- tetragonal CaYAlO$_{4}$ in I4mm: DFT (r2SCAN) rigidity modulus 116 GPa, E-modulus 287 GPa
- orthorhombic Cu$_{2}$CdGeO$_{4}$ in Pmn2$_{1}$: hybrid DFT (HSE06) calculated energy band gap 0.69 eV